compound  case  functional  remark  principal ¹⁷⁷Hf hyperfine value (smallest in size) [MHz]  principal ¹⁷⁷Hf hyperfine value (middle in size) [MHz]  principal ¹⁷⁷Hf hyperfine value (largest in size) [MHz]
ferroelectric orthorhombic hafnium(IV) oxide  V_O-C_O, charge +3, spin 1/2, on the O site with 3 Hf at a mean 2.10 Å and the O site with 4 Hf at a mean 2.18 Å, about C1 symmetry, nucleus: Hf with 7 O at 2.03 to 2.26 Å, 4.72 Å from the atom with the most spin  HSE06  the electron may be partly the host's own; the isotropic part lacks core polarization  12.7  12.9  15.1